crystal  case  theory  remark  segregation energy from a substitutional site in bulk Mo (negative if bound) (most stable site) [eV]
Sn solute at the Σ9(114)[1-10] STGB in bcc Mo  one solute atom per 0.84 nm²  DFT-r2SCAN  this method missed its lab check  -1.23